Computed values

Compound  Symmetry  System  Method  Result
Ca2InIr2Sn3  Cm  neutral V_Ca (next to 3 In, 3 Ir and 7 Sn), 32-atom simulation cell  HSE12  density of states within about 0.4 eV of the Fermi energy 0.332 states/eV per atom
RbK5As2  P3m1  -  r2SCAN meta-GGA  E_form -0.46 eV/atom